DFT results

formula & system & method & remark & log10 of the site-normalized backward rate constant in s⁻¹ at unit coverages, 300 °C \\
\hline
reaction Mo(N(CH3)2)* → Mo* + N(CH3)2* on Mo(110) precovered with 10.7 O per nm² & in-plane cell area 1.12 nm² & harmonic transition-state theory on RPBE//rev-vdW-DF2 & the layer has a lower arrangement that the search missed; the barrier may be too high, as the path starts above the reactants' lowest state; the layer rearranges into a higher form than its reference, and a lower one may exist & 0.7 \\
reaction TiI4* + SiI3* → TiI3* + SiI4* on Si-terminated C49-TiSi2(021) (axes a < c < b) & - & harmonic transition-state theory on optB88-vdW//rev-vdW-DF2 & the same calculation in rev-vdW-DF2 missed its lab check on barriers; close to its periodic image, so may depend on the cell's size; further bonds break past the saddle & 13.1 \\